DFT results

Compound, Symmetry, experimental value, Functional, Result
RuIr, P4/nmm, -, r²SCAN, density 17.57 g/cm³; energy above competing phases 54 meV/atom; cohesive energy 6.71 eV/atom; states at Fermi level 0.87 per eV per atom
Fe9O14, P21/c, -, r2SCAN+U, density 5.18 g/cm³; energy above competing phases 41 meV/atom
Li4InGa3O8, P4_332, -, r2SCAN+rVV10, density 5.39 g/cm³; cohesive energy 4.72 eV/atom
NaLiSc2Te4, R3m, -, r2SCAN+rVV10, density 4.83 g/cm³; cohesive energy 4.05 eV/atom
Ta2ZnN, P-3m1, -, r²SCAN, density 13.33 g/cm³; energy above competing phases 166 meV/atom; cohesive energy 6.19 eV/atom; states at Fermi level 0.26 per eV per atom
CsLaAu2Bi2, P6_3/mmc, -, r²SCAN, density 8.79 g/cm³; energy above competing phases -7 meV/atom; cohesive energy 3.41 eV/atom; states at Fermi level 0.20 per eV per atom
La4Ga6O15, Ima2, -, r2SCAN+rVV10, density 6.00 g/cm³; energy above competing phases 35 meV/atom; cohesive energy 5.94 eV/atom
Sn2O3, Pca21, -, r2SCAN+rVV10, density 6.42 g/cm³; energy above competing phases 40 meV/atom; cohesive energy 4.81 eV/atom
Cs2Sr2Nb3O10, I4/mmm, -, r2SCAN+rVV10, density 5.70 g/cm³; energy above competing phases -21 meV/atom; cohesive energy 6.19 eV/atom; states at Fermi level 0.10 per eV per atom
indium sulfide, Pbcn, "In2S3 (I41/amd): cohesive energy = 3.45 eV per atom (heats of formation); In2S3 (β, I41/amd): density = 4.61 g/cm³", r2SCAN+rVV10, density 5.06 g/cm³; energy above competing phases 29 meV/atom; cohesive energy 3.63 eV/atom
Ra4Bi3, I-43d, -, r2SCAN+rVV10, density 7.86 g/cm³; energy above competing phases 21 meV/atom; cohesive energy 3.08 eV/atom; states at Fermi level 1.22 per eV per atom
Na2HgCl4, Fd-3m, -, r2SCAN+rVV10, density 3.65 g/cm³; energy above competing phases 29 meV/atom; cohesive energy 2.74 eV/atom
CoZrO4, P2/c, -, r²SCAN, density 5.93 g/cm³; energy above competing phases 128 meV/atom; cohesive energy 5.90 eV/atom
Cs2LiAlAs2, Cmce, -, optB86b-vdW, density 4.41 g/cm³; energy above competing phases 10 meV/atom
σ-nickel pyrophosphate, P2_1/c, "Ni2P2O7 (β, C2/m): density = 4.1698 g/cm³ (single crystal, 853 K, X-ray density, high-temperature Weissenberg X-ray)", r2SCAN+U, density 4.23 g/cm³; energy above competing phases -12 meV/atom
WO3, P41212, WO3 (P21/c): density = 7.16 g/cm³ (specific gravity), r2SCAN+U, density 5.69 g/cm³; energy above competing phases 33 meV/atom
Ca6Sb(BO3)2As, P-3m1, -, r²SCAN, density 3.28 g/cm³; cohesive energy 5.57 eV/atom
YbRh3Ge2, Imma, -, r²SCAN, density 10.37 g/cm³; energy above competing phases -10 meV/atom; cohesive energy 5.17 eV/atom; states at Fermi level 1.00 per eV per atom
MgZn2F6, P4_2/mnm, -, GGA-PBEsol, density 4.35 g/cm³
Zr2Au2N, P-3m1, -, r²SCAN, density 11.50 g/cm³; energy above competing phases 176 meV/atom; cohesive energy 5.59 eV/atom; states at Fermi level 0.87 per eV per atom
BaBeH2F2, Pnma, -, r²SCAN, density 3.87 g/cm³; energy above competing phases 38 meV/atom; cohesive energy 4.23 eV/atom
BaZr4Tc3Sb, I4/mmm, -, r²SCAN, density 7.32 g/cm³; energy above competing phases 8 meV/atom; cohesive energy 5.71 eV/atom; states at Fermi level 0.55 per eV per atom
Pt7Ge, I-42m, -, r²SCAN, density 19.51 g/cm³; cohesive energy 5.58 eV/atom; states at Fermi level 1.166 per eV per atom
Ge12Si12O47Te, P1, -, r²SCAN, density 3.55 g/cm³; energy above competing phases 92 meV/atom; cohesive energy 5.57 eV/atom
AgHf3Te6, P-31m, -, r2SCAN+rVV10, density 8.07 g/cm³; cohesive energy 4.64 eV/atom; states at Fermi level 0.338 per eV per atom
TlSbSi2Se6, P-1, -, r2SCAN+rVV10, density 4.72 g/cm³; cohesive energy 3.53 eV/atom
ZnAu3O4, R-3m, -, r2SCAN+rVV10, density 8.51 g/cm³; energy above competing phases 179 meV/atom; cohesive energy 3.45 eV/atom
rutile HfO2, P42/mnm, "HfO2 (phase not stated): density = 10.2 g/cm³, cohesive energy = 7.98 eV per atom (atomization enthalpy at 298 K, from measured heats, thermochemical cycle)", r²SCAN, density 9.27 g/cm³; cohesive energy 7.78 eV/atom
Ba2Ti7O10, I4/mmm, -, r²SCAN, density 5.27 g/cm³; energy above competing phases 96 meV/atom; cohesive energy 6.32 eV/atom; states at Fermi level 0.39 per eV per atom
LiBa4BiTe3, Pbcm, -, r2SCAN+rVV10, density 5.28 g/cm³; energy above competing phases 32 meV/atom; cohesive energy 3.99 eV/atom
SrY8Si9, Cmcm, -, DFT-LDA, density 4.60 g/cm³; energy above competing phases 10 meV/atom; states at Fermi level 0.51 per eV per atom
BaPb2As2, R-3m, -, vdW-DF3-opt2, density 7.30 g/cm³; energy above competing phases -66 meV/atom